At the r2SCAN meta-GGA level, qatranaite (CaZn2(OH)6·2H2O) shows a stiffness matrix element C44 of 15.7 GPa, a stiffness matrix element C55 of 10.8 GPa, a stiffness matrix element C66 of 22.0 GPa, a stiffness matrix element C15 of 5.4 GPa, a stiffness matrix element C25 of 1.1 GPa and a stiffness matrix element C35 of 4.5 GPa.